Computed values

Q: What does r²SCAN+rVV10 give for the reaction AsH2* + H* → AsH* + H2(g) (elimination from an adsorbed fragment; the group's H leaves with the other site's H) at neighbouring atoms of two dimers in one row (Si-AsH2 and Si-H) on otherwise H-covered Si(001)-2×1 (2.36 nm² cell) (remark: its electronic state is in doubt; the path's product lies well above the lowest)?
A: The zero-point correction to the reaction energy (to the separated products) is -0.17 eV.

Task: estimate the r²SCAN+rVV10 result for the reaction N-H* + N-SiHCl2* → (N)2SiHCl* + HCl (later ligand exchange; following N-H* + SiHCl3 → N-SiHCl2* + HCl; the grafted Si is bonded to one NH of the surface) on β-Si<sub>3</sub>N<sub>4</sub>(0001) substrate with reactive-site densities of 6.0 NH<sub>2</sub>/nm² and 6.0 NH/nm² (1.50 nm² cell).
Answer: zero-point correction to the reaction energy (to the separated products) -0.15 eV

Q: What does r²SCAN+rVV10 give for the reaction C (second layer) + Ge (top layer) → C (top layer) + Ge (second layer) (direct exchange between the top two layers; the two bonded atoms swap places directly, with no adatom or vacancy to help) on (2×1) phase of H-covered Ge(001) (2.56 nm² cell)?
A: The zero-point correction to the reaction energy is 0.10 eV.

Q: What does r²SCAN+rVV10 give for the reaction In(CH3)3(g) + NH2* → NH(In(CH3)2)* + CH4(g) (exchange with a surface group; the two bonds swap partners) at a surface Ga atom on otherwise H-covered GaN(0001) (H on three top atoms in four, a neighbouring Ga bears H, 1.05 nm² cell) (remark: the surface rearranged as it relaxed)?
A: The zero-point correction to the reaction energy (from the separated reactants to the separated products) is -0.05 eV.

Task: estimate the r²SCAN+rVV10 result for the etch step ClF3(g) → ClF (on 1 Pt) + 2 F (each on 1 Pt) (ClF3 breaking its Cl-F bond) on clean Pt(111) (1.07 nm² cell) (remark: its electronic state is in doubt).
Answer: zero-point correction to the reaction energy (from the separated reactants to the product) -0.01 eV

Q: What does r²SCAN+rVV10 give for the reaction SiH2Cl2 → SiH2Cl* + Cl* (dissociative adsorption) on clean Rh(111) (0.99 nm² cell) (remark: other bonds change too; r2SCAN+rVV10's magnetism here may be an artefact)?
A: The zero-point correction to the reaction energy (from the separated reactants to the product) is -0.06 eV.

Task: estimate the r²SCAN+rVV10 result for the reaction Hf-O + H2 → Hf-H + H-O of one molecule with one Hf-O bond in amorphous HfO2 (at one 2.17 Å bond picked as typical, with the attacked Hf bonded to 7 O, and the leaving O to 4 Hf at angles of 101°, 106° and 130° to the bond) (remark: a learned potential made the glass; other bonds change too; the attacked bond doesn't fully break).
Answer: zero-point correction to the reaction energy (from the free gas and the empty glass) 0.25 eV

Task: estimate the r²SCAN+rVV10 result for the reaction Cl* + H* → HCl(g) (recombinative desorption) at neighbouring atoms of two dimers in one row (Si-Cl and Si-H) on Si(001) 2×1 surface, H-terminated away from the reaction site, with one Ge atom in the nearest top-layer site of the same kind not bonded to the reaction site (2.36 nm² cell).
Answer: zero-point correction to the reaction energy (to the separated products) -0.08 eV

Task: estimate the r²SCAN+rVV10 result for the reaction TaCl5 → TaCl4* + Cl* (dissociative adsorption) on clean Mo(110) (1.12 nm² cell) (remark: other bonds change too).
Answer: zero-point correction to the reaction energy (from the separated reactants to the product) 0.01 eV

Task: estimate the r²SCAN+rVV10 result for the reaction Si-C + H2O → Si-OH + H-C of one molecule with one Si-C bond in non-crystalline SiBCN with 8 atom % H (represented by Si<sub>28</sub>B<sub>24</sub>N<sub>54</sub>C<sub>8</sub>H<sub>10</sub>) (at one 2.01 Å bond picked as typical, with the attacked Si bonded to 2 N and 2 C, and the leaving C to 4 Si at angles of 91°, 115° and 117° to the bond) (remark: the glass is a bond-switching model; other bonds change too; this glass's gap and easiest reactions may be those of defects).
Answer: zero-point correction to the reaction energy (from the free gas and the empty glass) 0.15 eV

Task: estimate the r²SCAN+rVV10 result for the etch step *Al + *NH2 + HF(g) + HF(g) → *Al-F + HF(g) + NH3(g) (HF turning NH2 into NH3, with a second HF as the proton's relay) on AlN(10-10), with one NH2 on each top Al and one H on each top N (0.93 nm² cell).
Answer: zero-point correction to the reaction energy (from the separated reactants to the separated products) 0.04 eV

Task: estimate the r²SCAN+rVV10 result for the etch step O3(g) → O (on 3 Mo) + O2 (near the surface, with no covalent bond to it) (O3 breaking its O-O bond) on monolayer MoS2, with one top S in 16 missing (1.40 nm² cell).
Answer: zero-point correction to the reaction energy (from the separated reactants to the product) 0.04 eV

Task: estimate the r²SCAN+rVV10 result for the reaction Si-O + H2O → Si-OH + H-O of one molecule with one Si-O bond in Zn<sub>2</sub>SiO<sub>4</sub> glass (at one 1.59 Å bond picked for a low product, with the attacked Si bonded to 4 O, and the leaving O to 1 Si and 1 Zn at an angle of 145° to the bond) (remark: a learned potential made the glass; other bonds change too; the molecule splits at another bond first).
Answer: zero-point correction to the reaction energy (from the free gas and the empty glass) 0.12 eV

Q: What does r²SCAN+rVV10 give for the ligand transfer F* + BCl3 → Cl* + BFCl2, which hands Cl to a top Al atom (originally bonded to 5 F) on α-AlF<sub>3</sub>(01-12) at its fivefold-coordinated site (1.92 nm² cell) (remark: the ligand ends on another atom)?
A: The zero-point correction to the reaction energy (from the separated reactants to the separated products) is 0.01 eV.

Q: What does r²SCAN+rVV10 give for the reaction Si-O + HCl → Si-Cl + H-O of one molecule with one Si-O bond in organosilicate glass (SiCOH) with 25% of its bridges as Si-CH<sub>2</sub>-Si (Si<sub>32</sub>C<sub>16</sub>O<sub>48</sub>H<sub>32</sub> model) (at one 1.62 Å bond picked as typical, with the attacked Si bonded to 3 O and 1 C, and the leaving O to 2 Si at an angle of 142° to the bond) (remark: the glass is a bond-switching model; the attacked bond doesn't fully break)?
A: The zero-point correction to the reaction energy (from the free gas and the empty glass) is 0.15 eV.

Q: What does r²SCAN+rVV10 give for the reaction Si-F + HF → Si-F + HF of one molecule with one Si-F bond in fluorosilicate glass (SiOF) with 7 atomic percent fluorine (model composition Si<sub>36</sub>F<sub>8</sub>O<sub>68</sub>) (at one 1.58 Å bond picked as typical, with the attacked Si bonded to F at 1.58, O at 1.60, O at 1.60 and O at 1.61 Å, and the leaving F to 1 Si) (remark: the glass is a bond-switching model; an exchange, so it measures only a rearrangement of the glass)?
A: The zero-point correction to the reaction energy (from the free gas and the empty glass, with the by-product removed to the gas) is 0.00 eV.